- clean Rh(111) surface, surface Rh atom (bonded to 9 Rh, and to Al of the adsorbate; level with the adsorbate-free surface's top heavy atom) beside intact adsorbed AlCl3, θ = 1.01 nm⁻²: r2SCAN ΔSCF on r2SCAN+rVV10 geometries (remark: its lab check passed, but had no case like this; at best metastable, as a reacted form is lower) Rh 3d5/2 core-level binding energy relative to E_F (calibrated against one experimental peak) 306.84 eV, Rh 3d5/2 core-level shift with respect to the substrate line -0.38 eV, initial-state contribution to the Rh 3d5/2 core-level shift relative to the substrate peak -0.55 eV, relaxation contribution to the Rh 3d5/2 chemical shift with respect to the substrate peak 0.17 eV